triclinic C$_{10}$H$_{12}$CoN$_{2}$O$_{8}$P$_{2}$ [P-1, triclinic] | r²SCAN+rVV10 | average net Bader charge per N atom -1.33 e | average net Bader charge per H atom 0.29 e | average net Bader charge per Co atom 1.42 e | average net Bader charge per C atom 0.20 e | average net Bader charge per P atom 3.88 e | average net Bader charge per O atom -1.50 e
AlPu3S6 [Cmc21] | r²SCAN | distance to the convex hull 0.0 meV atom⁻¹ | atomization energy per atom 5.06 eV per atom | ρ 6.52 g cm⁻³ | formation energy with SOC -1.924 eV per atom
tetragonal Cu$_{3}$BiSr$_{2}$O$_{6}$ [P4/mmm, tetragonal] | r²SCAN | energy offset ΔE to the next same-spin valence band 0.00 eV
orthorhombic Ga$_{3}$AuSr$_{2}$ [Pmm2, orthorhombic] | r²SCAN (remark: metallic, and in good metals electrons carry most of the heat) | K/μ 1.73 | longitudinal sound velocity 3.73 km/s | shear wave velocity 2.13 km/s | Debye velocity 2.36 km/s | Debye temperature (Θ$_{D}$) 239 K | glass limit of κ$_{lat}$ 0.51 W m-1 K-1
CaRh2B2 [I4/mmm] | r²SCAN | shortest Rh–B distance 2.10 Å | shortest Ca–Rh distance 3.12 Å
tetragonal NiLaPO [P4/nmm, tetragonal] | r²SCAN | interband part of Im ε(ω) at a photon energy of 3 eV 5.8 | interband part of Im ε(ω) at a photon energy of 5 eV 4.9
Tl3PaSn2S6 [C2/m] | r²SCAN+rVV10 | ΔE(VB1–VB2) 0.13 eV
hexagonal Sn$_{5}$GaMn$_{6}$Hf [P-6m2, hexagonal] | r²SCAN | DOS(E$_{F}$) (with SOC) 0.59 per eV per atom
tetragonal SnZrAg$_{2}$ [P4/mmm, tetragonal], 119Sn Mössbauer spectroscopy | r²SCAN | isomeric shift of Sn referred to CaSnO$_{3}$ or SnO$_{2}$ 1.91 mm/s | electric quadrupole splitting at the tin nucleus -2.25 mm/s | V$_{zz}$(Sn) 27.1 ×10²¹ V/m² | asymmetry parameter η of the Sn EFG tensor 0.00
cubic SnInBa$_{2}$O$_{6}$ [Fm-3m, cubic] | r²SCAN | n(Ba 5p) per atom summed over filled states 5.9 | centre of gravity of the occupied Ba 5p states with respect to the Fermi energy -10.33 eV | n(In 5s) per atom summed over filled states 0.5 | centre of gravity of the occupied In 5s states with respect to the Fermi energy -5.31 eV | n(In 5p) per atom summed over filled states 0.7 | centre of gravity of the occupied In 5p states with respect to the Fermi energy -3.10 eV
tetragonal Pt$_{5}$Pd$_{4}$Co [P4/mmm, tetragonal] | r²SCAN | volume 14.7 Å^3/atom
trigonal Pu$_{2}$TlBr$_{6}$ [P-31m, trigonal] | r²SCAN+U | magnetization 0.36 T
orthorhombic IrCaAs [Cmcm, orthorhombic] | r²SCAN | interband part of Im ε(ω) at a photon energy of 0.5 eV 34 | interband part of Im ε(ω) at a photon energy of 0.75 eV 15 | interband part of Im ε(ω) at a photon energy of 1 eV 16 | interband part of Im ε(ω) at a photon energy of 1.25 eV 26 | interband part of Im ε(ω) at a photon energy of 1.5 eV 28 | interband part of Im ε(ω) at a photon energy of 2 eV 19
monoclinic InBaLiBr$_{4}$ [P2$_{1}$/m, monoclinic] | r²SCAN+rVV10 | VBM-referenced center of mass of the occupied Br 4p partial DOS -2.00 eV
monoclinic CrCuBaSe$_{3}$ [P2$_{1}$/m, monoclinic] | r²SCAN | n(Ba 5p) per atom summed over filled states 6.0 | VBM-referenced center of mass of the occupied Ba 5p partial DOS -13.74 eV | n(Cu 3d) per atom summed over filled states 9.8 | VBM-referenced center of mass of the occupied Cu 3d partial DOS -2.31 eV | n(Cr 3d) per atom summed over filled states 4.7 | VBM-referenced center of mass of the occupied Cr 3d partial DOS -2.87 eV
tetragonal Pd$_{9}$CrTe$_{2}$ [P4/mmm, tetragonal] | r²SCAN | total magnetic moment per atom 0.00 μB per atom
MgNpBr6 [C2/m], 237Np Mössbauer spectrum | r²SCAN+rVV10 | isomeric shift of Np referred to NpAl$_{2}$ -1 mm/s
rhombohedral Pt$_{6}$Ba$_{2}$BP [R-3m, rhombohedral] | r²SCAN | average interband dielectric loss factor ε″ over the 800–2500 nm band 33
Ca2ZnPb [Fm-3m] | r²SCAN | volume 27.2 Å^3/atom
monoclinic PtTl$_{2}$Rb$_{2}$O$_{6}$ [C2/m, monoclinic] | r²SCAN | volume 17.1 Å^3/atom
orthorhombic OsRb$_{2}$I$_{2}$Br$_{4}$ [Fmmm, orthorhombic] | r²SCAN+rVV10 | DOS effective mass m$_{d}$* of the conduction band 4.6 m0 | effective density of states in the conduction band at 300 K 2.5e+20 cm^-3 | splitting between the lowest CB and the next like-spin CB 0.03 eV | hole effective mass m$_{h}$* 1.9 m0 | m*$_{DOS}$,h 3.0 m0 | valence band effective density of states N$_{v}$ at 300 K 1.3e+20 cm^-3
tetragonal AlMn$_{5}$Ta$_{2}$B$_{2}$ [P4/mbm, tetragonal] | r²SCAN | volume 11.6 Å^3/atom
orthorhombic MgLi$_{2}$SbS$_{4}$ [Imma, orthorhombic] | HSE06 | bandgap calculated with spin–orbit coupling (SOC) 0.00 eV
triclinic Fe$_{3}$(SO$_{4}$)$_{2}$(OH)$_{5}$·2H$_{2}$O [P1, triclinic] | r²SCAN+U+rVV10 | total magnetic moment per atom 0.00 μB per atom
cubic Ne [Fm-3m, cubic] | r²SCAN+rVV10 | DOS effective mass m$_{d}$* of the conduction band 0.75 m0 | effective density of states in the conduction band at 300 K 1.6e+19 cm^-3 | hole effective mass m$_{h}$* 11 m0 | m*$_{DOS}$,h 34 m0 | valence band effective density of states N$_{v}$ at 300 K 5.1e+21 cm^-3 | ΔE(VB1–VB2) 0.00 eV
monoclinic RhI$_{3}$ [C2/m, monoclinic] | r²SCAN+rVV10 | electron effective mass m* 1.60 m0
rhombohedral Pd$_{4}$Lu$_{3}$ [R-3, rhombohedral] | r²SCAN | shortest Lu–Pd distance 2.81 Å | shortest Pd–Pd bond length 2.83 Å
tetragonal Cu$_{2}$GdLaO$_{2}$Te$_{2}$ [P4mm, tetragonal] | r²SCAN | electron effective mass m* 3.20 m0
triclinic IrRhSe$_{6}$ [P-1, triclinic] | r²SCAN | onset of interband transitions 0.35 eV | solar absorptivity of the opaque material 53 % | fraction of daylight transmitted by a 10-nm-thick film 23 % | spectral width of the hyperbolic regime 0.00 eV | average interband dielectric loss factor ε″ over the 800–2500 nm band 10
Ag2FeF6 [C2/m] | r²SCAN+U | site-projected magnetic moment of Ag -0.28 μB | site-projected magnetic moment of Fe 4.00 μB
Mg3Pd [P63cm] | r²SCAN | density of states at the Fermi level 0.46 per eV per atom
triclinic C$_{24}$H$_{26}$O$_{6}$S$_{2}$ [P-1, triclinic] | r²SCAN+rVV10 | DOS effective mass m$_{d}$* of the conduction band 5.0 m0 | effective density of states in the conduction band at 300 K 2.8e+20 cm^-3 | CB1–CB2 separation 0.70 eV | hole effective mass m$_{h}$* 6.1 m0 | m*$_{DOS}$,h 7.7 m0 | valence band effective density of states N$_{v}$ at 300 K 5.3e+20 cm^-3